DFT results

According to HSE06, interstitial H in a stack of monoclinic HfO2(010) between TiN(001) electrodes with 3.7 extra O per nm² (in monoclinic HfO2, 4.5 Å from the outermost electrode plane at interface 1, 9.4×10¹³ cm⁻²) (remark: one site in one model; only one void was searched; not checked against measurements) has a defect formation energy at the electrode Fermi level, referenced to H2 molecules of 0.61 eV.
According to r2SCAN, N replacing O in a stack of amorphous HfO2 and amorphous SiO2 between TiN(001) electrodes, O excess 1.7 nm⁻² (5.0 Å from the electrode's outer plane at interface 1 (with the amorphous HfO2), in the amorphous HfO2, at a site bonded to 4 Hf, 8.6×10¹³ per cm²) (remark: one site in one model; not checked against measurements) has an E^f at EF of the metal electrode, vs. N2 and O2 molecules of 2.40 eV.